1. GaAsO4 [#82]: HSE06 hybrid DFT magnetic moment per atom 0.00 μB/atom
2. sodium tungsten oxide (NaW2O6) [#83]: r2SCAN meta-GGA magnetic moment per atom 0.00 μB/atom
3. La6B2C3Br3 [#10]: r2SCAN meta-GGA magnetic moment per atom 0.00 μB/atom
4. Nb4BCS2 [#164]: r2SCAN meta-GGA magnetic moment per atom 0.00 μB/atom
5. NaMo6Se2S6 [#148]: r2SCAN meta-GGA (remark: the magnetic order is undecided) magnetic moment per atom 0.08 μB/atom
6. GaOI [#29]: vdW-DF3-opt2 magnetic moment per atom 0.00 μB/atom
7. Rb4Ta3SbO12 [C2]: r2SCAN meta-GGA magnetic moment per atom 0.00 μB/atom
8. yttrium copper sulfide (YCuS2) [#62]: r²SCAN+rVV10 magnetic moment per atom 0.00 μB/atom
9. potassium niobium oxide (K3NbO4) [#31]: r2SCAN meta-GGA magnetic moment per atom 0.00 μB/atom
10. KB3N3F [P-6]: r2SCAN meta-GGA magnetic moment per atom 0.00 μB/atom
11. bismuth nickel niobium oxide (BiNiNbO5) [#6]: r²SCAN+rVV10 magnetic moment per atom 0.00 μB/atom
12. Li2GeTeO6 [#146]: r2SCAN meta-GGA magnetic moment per atom 0.00 μB/atom
13. Cs2SiOS2 [#12]: r²SCAN+rVV10 magnetic moment per atom 0.00 μB/atom
14. titanium tantalum hydride (TiTaH3) [#67]: r2SCAN meta-GGA magnetic moment per atom 0.00 μB/atom
15. actinium thorium bismuth antimonide (AcTh2BiSb2) [#164]: r2SCAN meta-GGA magnetic moment per atom 0.00 μB/atom
16. Nb3Re3Si2B [#174]: r2SCAN meta-GGA magnetic moment per atom 0.00 μB/atom